DFT results

Compound	Functional	Remark	Result
free-standing 2H-MoS2 monolayer with Fe at the Mo site	rev-vdW-DF2	-	most stable charge state for EF at midgap 0.00 e
C_S defect in freestanding single-layer 2H-WS2 at +2% biaxial strain	r2SCAN+rVV10	-	most stable charge state for EF at midgap 0.00 e
rhenium atom replacing tungsten next to a missing selenium atom in a free-standing 2H-WSe2 monolayer	HSE06	-	most stable charge state for EF at midgap 0.00 e; highest stable charge state 1 e; lowest stable charge state -1 e
vacancy–impurity complex Ge_B–V_N in 2D h-BN (free-standing monolayer)	dielectric-dependent range-separated hybrid r2SCAN	a charge is only barely stable	most stable charge state for EF at midgap 0.00 e; highest stable charge state 2 e; lowest stable charge state -1 e
substrate-free 1L 2H-MoSe2 containing an intralayer C interstitial	HSE06	-	most stable charge state for EF at midgap 0.00 e; highest stable charge state 1 e; lowest stable charge state 0.00 e
Os adatom defect in free-standing monolayer MoTe2 (2H phase)	rev-vdW-DF2	-	most stable charge state for EF at midgap 0.00 e
S atom adsorbed on the surface of a freestanding 1T-HfS2 monolayer	r2SCAN+rVV10	-	most stable charge state for EF at midgap 0.00 e
Se atom adsorbed on the surface of a freestanding 1T-PtSe2 monolayer	dielectric-dependent range-separated hybrid r2SCAN	a charge is only barely stable	most stable charge state for EF at midgap 0.00 e; highest stable charge state 1 e; lowest stable charge state -1 e
inner-site O_N defect in an isolated WSi2N4 monolayer	dielectric-dependent range-separated hybrid r2SCAN	-	most stable charge state for EF at midgap 1 e; highest stable charge state 1 e; lowest stable charge state -1 e
Re on Zr's site in free-standing monolayer 1T-ZrSe2	r2SCAN+rVV10	-	most stable charge state for EF at midgap 0.00 e
one S adatom on the Se-terminated face of free-standing Janus MoSSe monolayer (2H phase)	HSE06	-	most stable charge state for EF at midgap 0.00 e; sole stable charge state 0.00 e